1. ScSeS (P-1): mTASK (remark: doubtful) m_h* (harmonic average over directions) 0.348 m_e
2. TiZn2Al5 (C2/m), +2% biaxial strain in the (010) plane, other dimensions held: HSEsol computed energy gap 0.00 eV